DFT results

| Compound | Space group | Method | Result |
|---|---|---|---|
| Th4Si3As | Pm-3m | r²SCAN | ρph(300 K) along the best-conducting direction (r2SCAN) 31.29 μΩ·cm; resistivity anisotropy ρ_max/ρ_min (r2SCAN) 1; r2SCAN electron-phonon resistivity at 77 K in the Ziman approximation 4.27 μΩ·cm; r2SCAN phonon-limited TCR at 300 K 0.38 % per K; τ_Drude (300 K, r2SCAN) 17.9 fs; ħω_p (r²SCAN) 2.96 eV |
| Zr2InN | P6_3/mmc | r²SCAN | ρph(300 K) along the best-conducting direction (r2SCAN) 30.50 μΩ·cm |
| LaAuSiH | P3m1 | r²SCAN | ρph(300 K) along the best-conducting direction (r2SCAN) 31.66 μΩ·cm; resistivity anisotropy ρ_max/ρ_min (r2SCAN) 2.82; r2SCAN electron-phonon resistivity at 77 K in the Ziman approximation 9.73 μΩ·cm; r2SCAN phonon-limited TCR at 300 K 0.401 % per K; τ_Drude (300 K, r2SCAN) 5.0 fs; ħω_p (r²SCAN) 4.20 eV |
| ThBeSi | P-6m2 | r²SCAN | ρph(300 K) along the best-conducting direction (r2SCAN) 11.66 μΩ·cm; resistivity anisotropy ρ_max/ρ_min (r2SCAN) 1.37; r2SCAN electron-phonon resistivity at 77 K in the Ziman approximation 1.51 μΩ·cm; r2SCAN phonon-limited TCR at 300 K 0.41 % per K; electron mean free time in the Drude model at 300 K 42.1 fs; ħω_p (r²SCAN) 3.01 eV |
| Hf3Te2 | I4/mmm | r²SCAN | ρph(300 K) along the best-conducting direction (r2SCAN) 42.70 μΩ·cm |
| LiRhAl2 | Fm-3m | r²SCAN | ρph(300 K) along the best-conducting direction (r2SCAN) 8.71 μΩ·cm; resistivity anisotropy ρ_max/ρ_min (r2SCAN) 1; r2SCAN electron-phonon resistivity at 77 K in the Ziman approximation 1.16 μΩ·cm; r2SCAN phonon-limited TCR at 300 K 0.384 % per K; τ_Drude (300 K, r2SCAN) 10.4 fs; ħω_p (r²SCAN) 7.35 eV |
| Sc3TlN | Pm-3m | r²SCAN | ρph(300 K) along the best-conducting direction (r2SCAN) 22.22 μΩ·cm; resistivity anisotropy ρ_max/ρ_min (r2SCAN) 1; r2SCAN electron-phonon resistivity at 77 K in the Ziman approximation 1.74 μΩ·cm; r2SCAN phonon-limited TCR at 300 K 0.42 % per K; electron mean free time in the Drude model at 300 K 25.6 fs; ħω_p (r²SCAN) 2.93 eV |
| LiPt2In | I4/mmm | r²SCAN | ρph(300 K) along the best-conducting direction (r2SCAN) 3.21 μΩ·cm; resistivity anisotropy ρ_max/ρ_min (r2SCAN) 1.55; r2SCAN electron-phonon resistivity at 77 K in the Ziman approximation 0.80 μΩ·cm; r2SCAN phonon-limited TCR at 300 K 0.356 % per K; τ_Drude (300 K, r2SCAN) 22.2 fs; ħω_p (r²SCAN) 7.23 eV |
| ZrP | R3m | r²SCAN | ρph(300 K) along the best-conducting direction (r2SCAN) 30.60 μΩ·cm; resistivity anisotropy ρ_max/ρ_min (r2SCAN) 2.55; r2SCAN electron-phonon resistivity at 77 K in the Ziman approximation 4.35 μΩ·cm; r2SCAN phonon-limited TCR at 300 K 0.39 % per K; τ_Drude (300 K, r2SCAN) 32.8 fs; ħω_p (r²SCAN) 1.97 eV |
| CaPdGa3 | Cmcm | r²SCAN | ρph(300 K) along the best-conducting direction (r2SCAN) 18.47 μΩ·cm; resistivity anisotropy ρ_max/ρ_min (r2SCAN) 1.29; r2SCAN electron-phonon resistivity at 77 K in the Ziman approximation 3.65 μΩ·cm; r2SCAN phonon-limited TCR at 300 K 0.356 % per K; τ_Drude (300 K, r2SCAN) 13.2 fs; ħω_p (r²SCAN) 4.21 eV |
| Cu | Fm-3m | r²SCAN | ρph(300 K) along the best-conducting direction (r2SCAN) 1.69 μΩ·cm |
| AlB2-type BaGa2 | P6/mmm | r²SCAN | ρph(300 K) along the best-conducting direction (r2SCAN) 64.76 μΩ·cm; resistivity anisotropy ρ_max/ρ_min (r2SCAN) 3.33; r2SCAN electron-phonon resistivity at 77 K in the Ziman approximation 16.70 μΩ·cm; r2SCAN phonon-limited TCR at 300 K 0.35 % per K; τ_Drude (300 K, r2SCAN) 6.8 fs; ħω_p (r²SCAN) 2.92 eV |
| MgZr3P4 | Pm-3m | r²SCAN | ρph(300 K) along the best-conducting direction (r2SCAN) 29.97 μΩ·cm; resistivity anisotropy ρ_max/ρ_min (r2SCAN) 1; r2SCAN electron-phonon resistivity at 77 K in the Ziman approximation 4.67 μΩ·cm; r2SCAN phonon-limited TCR at 300 K 0.37 % per K; τ_Drude (300 K, r2SCAN) 6.7 fs; ħω_p (r²SCAN) 4.92 eV |
| BaCa3Hg4 | P4/mmm | r²SCAN | ρph(300 K) along the best-conducting direction (r2SCAN) 18.77 μΩ·cm; resistivity anisotropy ρ_max/ρ_min (r2SCAN) 1.74; r2SCAN electron-phonon resistivity at 77 K in the Ziman approximation 4.98 μΩ·cm; r2SCAN phonon-limited TCR at 300 K 0.34 % per K; τ_Drude (300 K, r2SCAN) 8.9 fs; ħω_p (r²SCAN) 5.01 eV |
| ZrBeSi | P6_3/mmc | r²SCAN | ρph(300 K) along the best-conducting direction (r2SCAN) 13.72 μΩ·cm; resistivity anisotropy ρ_max/ρ_min (r2SCAN) 1.09; r2SCAN electron-phonon resistivity at 77 K in the Ziman approximation 1.23 μΩ·cm; r2SCAN phonon-limited TCR at 300 K 0.44 % per K; τ_Drude (300 K, r2SCAN) 49.5 fs; ħω_p (r²SCAN) 2.61 eV |
| LaTiSi3 | P6_3/mmc | r²SCAN | ρph(300 K) along the best-conducting direction (r2SCAN) 23.77 μΩ·cm; resistivity anisotropy ρ_max/ρ_min (r2SCAN) 1.06; r2SCAN electron-phonon resistivity at 77 K in the Ziman approximation 2.14 μΩ·cm; r2SCAN phonon-limited TCR at 300 K 0.41 % per K; τ_Drude (300 K, r2SCAN) 22.7 fs; ħω_p (r²SCAN) 2.98 eV |
| CaNi2P2 | I4/mmm | r²SCAN | ρph(300 K) along the best-conducting direction (r2SCAN) 9.62 μΩ·cm; resistivity anisotropy ρ_max/ρ_min (r2SCAN) 1.91; electron-phonon resistivity at 77 K in the Ziman approximation 1.79 μΩ·cm; r2SCAN phonon-limited TCR at 300 K 0.38 % per K; τ_Drude (300 K, r2SCAN) 15.7 fs; ħω_p (r²SCAN) 4.70 eV |
| rocksalt zirconium monoarsenide | - | r²SCAN | ρph(300 K) along the best-conducting direction (r2SCAN) 41.04 μΩ·cm; resistivity anisotropy ρ_max/ρ_min (r2SCAN) 1; r2SCAN electron-phonon resistivity at 77 K in the Ziman approximation 8.12 μΩ·cm; r2SCAN phonon-limited TCR at 300 K 0.348 % per K; τ_Drude (300 K, r2SCAN) 3.2 fs; ħω_p (r²SCAN) 6.12 eV |
| Sc2HgH2 | I4/mmm | r²SCAN | ρph(300 K) along the best-conducting direction (r2SCAN) 26.03 μΩ·cm |
| Zr2SiSb3 | P-4m2 | r²SCAN | ρph(300 K) along the best-conducting direction (r2SCAN) 21.57 μΩ·cm |
| C15 ScAl2 | Fd-3m | r²SCAN | ρph(300 K) along the best-conducting direction (r2SCAN) 16.23 μΩ·cm; resistivity anisotropy ρ_max/ρ_min (r2SCAN) 1; r2SCAN electron-phonon resistivity at 77 K in the Ziman approximation 1.46 μΩ·cm; r2SCAN phonon-limited TCR at 300 K 0.397 % per K; τ_Drude (300 K, r2SCAN) 17.3 fs; ħω_p (r²SCAN) 4.17 eV |
| Nb2BeBP | P-6m2 | r²SCAN | ρph(300 K) along the best-conducting direction (r2SCAN) 28.09 μΩ·cm; resistivity anisotropy ρ_max/ρ_min (r2SCAN) 1.09; r2SCAN electron-phonon resistivity at 77 K in the Ziman approximation 2.43 μΩ·cm; relative temperature coefficient of the electron-phonon resistivity, d(ln ρ)/dT, at 300 K 0.43 % per K; τ_Drude (300 K, r2SCAN) 21.5 fs; ħω_p (r²SCAN) 2.77 eV |
| CoNiBe2 | Fm-3m | r²SCAN | ρph(300 K) along the best-conducting direction (r2SCAN) 3.40 μΩ·cm; resistivity anisotropy ρ_max/ρ_min (r2SCAN) 1; electron-phonon resistivity at 77 K in the Ziman approximation 0.25 μΩ·cm; r2SCAN phonon-limited TCR at 300 K 0.45 % per K; τ_Drude (300 K, r2SCAN) 39.2 fs; ħω_p (r²SCAN) 6.06 eV |
| Ta5As4 | I4/m | r²SCAN | ρph(300 K) along the best-conducting direction (r2SCAN) 29.04 μΩ·cm; resistivity anisotropy ρ_max/ρ_min (r2SCAN) 2.41; r2SCAN electron-phonon resistivity at 77 K in the Ziman approximation 7.32 μΩ·cm; r2SCAN phonon-limited TCR at 300 K 0.363 % per K; τ_Drude (300 K, r2SCAN) 15.0 fs; ħω_p (r²SCAN) 2.62 eV |